Calculated properties

compound	space group	system	functional	remark	result
CoAl (cobalt aluminide)	Pm-3m	free-standing 0.8 nm thick (110) film, 4 atomic planes, ordered array of 8.9 O adatoms per nm² on the upper surface, at 300 K, current flow in the [1-10] direction	r2SCAN on rescaled PBEsol geometries	not checked against measurements	ballistic conductance per width 3.97 G₀/nm; ballistic conductance per cross-sectional area 0.385 ×10¹⁵ S/m²; ratio to the bulk's ballistic conductance per area 1.02; ratio to the bulk's conductivity (at the same constant relaxation time) 0.429; ratio to the clean film's ballistic conductance (along the same crystal direction) 0.650
Pd5HgSe	P4/mmm	r2SCAN structure	r2SCAN + SOC	-	ballistic conductance per area (across the (001) plane) 0.267 ×10¹⁵ S/m²; ballistic conductance per area (across the (100) plane) 0.270 ×10¹⁵ S/m²; ballistic conductance per area (across the (110) plane) 0.278 ×10¹⁵ S/m²; ballistic conductance per area (across the (101) plane) 0.283 ×10¹⁵ S/m²; ballistic conductance per area (across the (111) plane) 0.278 ×10¹⁵ S/m²
pristine InP(110) after adsorption of 2.0 HCl/nm²	-	removal of one surface atom as InCl(g), 1.47 nm² surface cell	HSE06//r2SCAN+rVV10	not checked against measurements; an upper bound	removal energy (at the easiest site found, with any ligands taken from the surface) 2.66 eV
GaAs (gallium arsenide)	F-43m	Sn on Ga's site at the coherent twin boundary on (111), rotational twin, defect charge q = +1	r2SCAN (VASP)	-	Bader charge of Sn (on the site nearest the fault plane) 0.8 e; shortest Sn-As distance (on the site nearest the fault plane) 2.602 Å; displacement of Sn off its site (on the site nearest the fault plane) 0.01 Å; Bader charge of Sn (far from the fault) 0.8 e; shortest Sn-As distance (far from the fault) 2.599 Å; displacement of Sn off its site (far from the fault) 0.01 Å
MnP-type nickel monosilicide	Pnma	Sn(Ni) defect	RPBE	not checked against measurements	lowest principal value of the elastic dipole (positive if it expands the crystal) 13.6 eV; middle principal value of the elastic dipole (positive if it expands the crystal) 18.7 eV; highest principal value of the elastic dipole (positive if it expands the crystal) 21.0 eV
gas-phase dissociative electron attachment e⁻ + P(OMe) → P⁻ + OCH3	-	-	CCSD(T)//ωB97X-D3(BJ)	not checked against measurements	thermochemical threshold energy at 0 K 2.52 eV
Li2AgIn	F-43m	r2SCAN-optimized geometry	HSE06	-	mean Fermi velocity 12.3 ×10⁵ m/s
HCl adsorbed on the clean adatom–rest-atom reconstructed Ge(111)-(2×2) surface	-	intact molecule, surface coverage 0.60 nm^-2	r2SCAN+rVV10	-	shortest nonbonded distance from adsorbate H to surface Ge 2.33 Å; largest change in Cl-H bond length on adsorption 0.044 Å
single gas-phase pair of neutral He and Fe atoms	-	lowest-energy state found, with respect to the isolated atoms	scalar-relativistic PBE0	not checked against measurements	interaction energy (0.25 Å apart) 754.0 eV; interaction energy (0.3 Å apart) 491.7 eV; interaction energy (0.35 Å apart) 331.1 eV; interaction energy (0.4 Å apart) 229.9 eV; interaction energy (0.45 Å apart) 164.3 eV; interaction energy (0.5 Å apart) 120.5 eV
F* + Si2H6* → HF* + SiH3SiH2* on Si-terminated tetragonal MoSi2(112)	-	-	RPBE//rev-vdW-DF2	a lower path, on which other bonds change too, may exist	activation barrier from the separately adsorbed reactants 2.00 eV
formation of Ta(NH)Br* and HBr* from Ta(NH)Br2* and H* on the nitrogen-terminated (10-11) facet of ε-TaN	-	-	r2SCAN+rVV10//rev-vdW-DF2	the same calculation in rev-vdW-DF2 missed its lab check; a much lower path may exist; only an estimate, as no saddle converged	activation barrier from the separately adsorbed reactants 4.05 eV
C (carbon)	Fd-3m	Hf(C) defect, net magnetization 1 μB (q = +1), 0 μB (q = 0)	HISS	this method missed its lab check	transition level above valence band (+1/0) 0.76 eV; transition level below conduction band (+1/0) 5.26 eV